{"formula": "BaAu2SnSe3S", "sg": "P1", "xc": "r2SCAN with spin–orbit coupling", "remark": "The undoped crystal's own electrons and holes change the coefficient by 10 μV/K or more up to 10¹⁸ per cm³ at 900 K, and the second set's often at heavier doping and lower temperature too. Those values hang on the gap, and on giving electrons and holes the same relaxation time. r2SCAN usually makes a gap too narrow. HSE06 gives these bands a gap of 1.29 eV", "intrinsic thermopower along the most conductive direction at 600 K [μV K⁻¹]": 300, "intrinsic thermopower along the most conductive direction at 900 K [μV K⁻¹]": 310, "intrinsic Seebeck coefficient along the second most conductive axis at 600 K [μV K⁻¹]": 44, "intrinsic Seebeck coefficient along the second most conductive axis at 900 K [μV K⁻¹]": 141, "Seebeck coeff. (intrinsic, 3rd most conductive direction, 600 K) [μV K⁻¹]": -554, "Seebeck coeff. (intrinsic, 3rd most conductive direction, 900 K) [μV K⁻¹]": -294}
{"formula": "SnSe2", "sg": "Fd-3m", "xc": "r2SCAN+rVV10", "average second-order on-site IFC of Sn atoms [N/m]": 146, "average second-order on-site IFC of Se atoms [N/m]": 103}
{"formula": "Bi₆Sr₄O₁₉", "sg": "I23", "case": "n-type carriers", "xc": "HSE06 with spin–orbit coupling", "peak τ-scaled power factor σS²/τ at 300 K [×10¹⁰ W/(m K² s)]": 2.5, "peak τ-scaled power factor σS²/τ at 600 K [×10¹⁰ W/(m K² s)]": 6.8, "peak τ-scaled power factor σS²/τ at 900 K [×10¹⁰ W/(m K² s)]": 12}
{"formula": "ZnHg₂S₃", "sg": "Cmc2₁", "xc": "r2SCAN with spin–orbit coupling", "remark": "The undoped crystal's own electrons and holes change the coefficient by 10 μV/K or more up to 10¹⁸ per cm³ at 600 K and up to 10¹⁹ at 900 K, and the second set's often at heavier doping and lower temperature too. Those values, of which some even have their sign reversed, hang on the gap, and on giving electrons and holes the same relaxation time. r2SCAN usually makes a gap too narrow. HSE06 gives these bands a gap of 1.25 eV", "intrinsic a-axis thermopower at 600 K [μV K⁻¹]": -403, "intrinsic a-axis thermopower at 900 K [μV K⁻¹]": -265, "undoped thermopower at 600 K with ∇T along b [μV K⁻¹]": -415, "undoped thermopower at 900 K with ∇T along b [μV K⁻¹]": -267, "c-axis Seebeck coefficient αc (undoped, T = 600 K) [μV K⁻¹]": -450, "c-axis Seebeck coefficient αc (undoped, T = 900 K) [μV K⁻¹]": -291}
{"formula": "Al₆Fe", "sg": "Cmcm", "xc": "r2SCAN", "remark": "without LO-TO splitting", "top zone-centre optical mode [cm⁻¹]": 466}
{"formula": "NaI", "sg": "Fm-3m", "xc": "r2SCAN+rVV10", "average Na vibrational frequency ωav [cm⁻¹]": 130, "average I vibrational frequency ωav [cm⁻¹]": 63}
{"formula": "ordered CdSnSb₁.₅As₀.₅", "sg": "C2", "xc": "r2SCAN+rVV10", "average second-order on-site IFC of Cd atoms [N/m]": 81, "average second-order on-site IFC of Sn atoms [N/m]": 140, "average second-order on-site IFC of Sb atoms [N/m]": 126, "average second-order on-site IFC of As atoms [N/m]": 134}
{"formula": "Ta₂SrO₆", "sg": "P3̄1m", "case": "holes in the valence band", "xc": "r2SCAN with spin–orbit coupling", "thermopower at 300 K for a doping level of 1e+18 cm⁻³ [μV K⁻¹]": 745, "thermopower at 300 K for a doping level of 1e+19 cm⁻³ [μV K⁻¹]": 547, "thermopower at 300 K for a doping level of 1e+20 cm⁻³ [μV K⁻¹]": 350, "thermopower at 300 K for a doping level of 1e+21 cm⁻³ [μV K⁻¹]": 157}